Simulation summary

| compound | symmetry | system | functional | remark | result |
|---|---|---|---|---|---|
| La2AsBi | R-3m | - | PET-OMat-S (machine-learned potential) | - | bulk modulus 53 GPa |
| LiVF4 | Cmmm | - | r²SCAN | - | volume 10.7 A^3/atom |
| Ba3Mg3Au6Zn2Cd | C2 | - | SevenNet-l3i5 (machine-learned potential) | - | E_form -0.58 eV/atom |
| Zr3SiO8 | I-42m | neutral Zr vacancy (4-fold site), 24-atom cell, from the pure elements | OFR2 | doubtful: it includes the strain energy of another functional's geometry | energy of formation 15.91 eV |
| FeCoPdNi | P4mm | Zn substitutional on Fe, 1 in 8 | GAM | - | density of states N(E) averaged over approximately E_F ± 0.4 eV 1.100 states/eV per atom; spin polarization P close to the Fermi level -73.91 %; total magnetic moment per cell 44.57 μ_B; maximum atom-resolved spin moment 3.044 μ_B |
| SbBO3 | - | Zn substitutional on Sb in a sheet, 1 in 6 | HSE06 | doubtful | EA 6.02 eV |
| CsKTaBr4I2 | I-4m2 | - | TM | - | volume 34.9 A^3/atom |
| WTe2 | - | Se substitutional on Te in a sheet, 12.5% Se | HSE06 | - | computed largest spacing between adjacent energy levels near the Fermi level 1.549 eV; computed HOMO-LUMO gap 1.549 eV |
| LaBiRu2O6 | R3 | - | v2-sregTM | - | density of states N(E) averaged over approximately E_F ± 0.4 eV 0.751 states/eV per atom |
| K3OBr | P4/mbm | neutral Br monovacancy, 30-atom cell | r2SCAN+D4 | - | total magnetic moment per cell 1 μ_B; maximum atom-resolved spin moment 0.014 μ_B |
| RbCrSe2 | R3m | (11-20) surface, 3.8 Å film | r2SCAN+SOC | - | WF 3.48 eV |
| La8CuSn2 | P-1 | - | r²SCAN | - | Debye temperature from elastic constants 148.8 K |
| Ni2PtF8 | C2/m | (001) surface, 8.3 Å film | PET-OMat-S (machine-learned potential) | not the ground state | surface formation energy 0.19 J/m^2 |
| Cu2SnTe3 | Cm | - | r²SCAN | - | length of lattice vector a 7.482 Å; unit cell dimension b 12.99 Å; c-axis lattice parameter 4.363 Å |
| Ti2VSi2Ge | Cmmm | - | PET-MAD-S 1.6 (machine-learned potential) | - | E_form -0.41 eV/atom |
| MgScHf | - | (100)-cut slab, about 8 Å thick, with Ag for the outermost Mg | PBEsol | - | WF 3.49 eV |